{"formula": "gaseous GaCl2(OSiMe3)", "case": "name: dichloro(trimethylsiloxo)gallium", "xc": "ωB97M-V//ωB97X-D3(BJ)", "weight of Ga-centered 4s orbitals in the relaxed anion's excess-electron orbital [%]": 35, "weight of Ga-centered 4p orbitals in the relaxed anion's excess-electron orbital [%]": 27, "weight of Cl-centered 3p orbitals in the relaxed anion's excess-electron orbital [%]": 24, "weight of O-centered 2p orbitals in the relaxed anion's excess-electron orbital [%]": 4, "excess-electron orbital weight outside the occupied free-atom shells (relaxed anion) [%]": 6, "rms radius of the added electron's orbital at the anion equilibrium geometry [Å]": 2.0}